DFT results

| crystal | symmetry | case | functional | remark | result |
|---|---|---|---|---|---|
| tetragonal TaAu | P4/mmm, No. 123 | - | rMS-RPBEl | - | density of states within about 0.2 eV of the Fermi level 0.647 states/eV per atom; mean Fermi velocity 6.452 10⁵ m/s |
| tetragonal AlGaPAs | I-4m2, No. 119 | - | r2SCAN meta-GGA | - | density of states within about 0.4 eV of the Fermi level 0.407 states/eV per atom |
| triclinic InGa7As2Sb6 | P1, No. 1 | neutral Sb vacancy (site 1 of 6), 32-atom cell, from the pure elements | MS-PBEl | doubtful: it includes the strain energy of another functional's geometry | defect formation energy 2.63 eV |
| α-Nb3Br8 | - | - | MGGAC | - | density of states within about 0.4 eV of the Fermi level 0.254 states/eV per atom |